[DFT (r2SCAN)] tetragonal In2PdZr (space group #123), In(i) (q = 0), 32-atom simulation cell: displacement d_max of the most displaced host atom = 1.222 Å
[DFT-PBEsol] Cs3VO2S2 (space group Imm2), (100) surface, 13.0 Å film: CBM depth below vacuum = 2.02 eV
[DFT (r2SCAN)] monoclinic Au6In2Sn(010) slab (space group #12), 8.0 Å thick film: specific surface energy = 0.35 J/m²
[hybrid DFT (HSE06)] monoclinic Ge2MgO7Sn (space group #5), S(O) (site 3 of 4), doped with 4.76% sulfur: avg. dopant–NN distance (2 neighbors) = 2.149 Å, per-atom volume change ΔV/V0 = 2.074 %
[DFT-PBEsol] triclinic O6OsSr3 (space group #2), v(O) (q = 0) (site 2 of 3), 30-atom host supercell, chemical potentials taken from the elemental phases: E_f = 3.22 eV
[DFT-PBEsol] InP (space group P42/mnm), (100) surface, 14.3 Å film: valence band maximum below the vacuum level = 5.28 eV [lab value: InP (F-43m): ionisation energy = 5.65 eV ((100) face, cleaned and annealed surface, UV photoemission)]
[DFT-PBEsol] monoclinic RhRu5(010) slab (space group #8), 6.7 Å thick film: specific surface energy = 3.69 J/m²
[hybrid DFT (HSE06)] hexagonal MgPtSn (space group #189), Al(Pt) (next to 3 Mg and 6 Sn), 1/9 substitution (remark: doubtful): substitution energy E_sub = 2.50 eV
[DFT-PBEsol] trigonal CoSi4 (space group #152), Ge(Si) (site 2 of 3), 1/24 substitution: N(E) within ~0.4 eV of EF = 0.238 states/eV per atom
[BEEF-vdW] hexagonal CoO(11-20) slab (space group #186), 8.6 Å thick film (remark: not the ground state): workfunction = 5.41 eV [lab value: CoO (Fm-3m): work function = 4.6 eV (photoemission spectroscopy)]
[r2SCAN+rVV10] orthorhombic Ga2InP2Sb(010) slab (space group #44), 10.3 Å thick film: valence band maximum below the vacuum level = 4.52 eV
[DFT-PBEsol] Ti4W4C5 (space group R3m), V substituting for Ti (3-fold site), 1 in 8: substitution energy E_sub = 0.77 eV
[r2SCAN+rVV10] Y2IrNi (space group P21/m), (010) surface, 4.1 Å film: workfunction = 3.32 eV
[GW (G0W0@r2SCAN)] CaPb2Br6 (space group C2/m): calculated smallest valence-to-conduction band gap at the same k-point = 4.729 eV
[optB88-vdW] K3ScTa2O9 (space group P-3m1), W substituting for Ta, 1 in 6: N(E) within ~0.4 eV of EF = 0.484 states/eV per atom
[rSCAN] orthorhombic Se8VW3 (space group #25), Va(W) (q = 0) (site 3 of 3), 24-atom simulation cell: spin polarization near the Fermi level = 8.19 %, largest atomic spin magnetic moment = 0.814 Bohr magnetons